Calculated properties

| Compound | System | Functional | Remark | C_Q (e²qQ/h) of ⁷¹Ga [MHz] |
|---|---|---|---|---|
| amorphous ternary oxide containing indium and gallium in a mole ratio of 1 to 5 | Ga atom (bonded to 4 O at 1.82 to 1.90 Å) (the higher in coupling of 2 such), melt-quench model no. 7, without defects | HSE06 on r²SCAN geometries | such values missed their lab check; a learned potential made the glass | 23.8 |
| amorphous Ga-Zn oxide (Ga:Zn = 5:1) | Ga atom (bonded to 4 O; 2.46 Å from the defect) at interstitial H (charge -1; as a hydroxyl; nearest metals Ga at 2.5 Å, Ga at 2.8 Å, Ga at 2.8 Å, Ga at 2.8 Å and Zn at 3.2 Å) | LAK on r²SCAN geometries | such values missed their lab check; a learned potential made the glass; metals trap two of the electrons | -22.5 |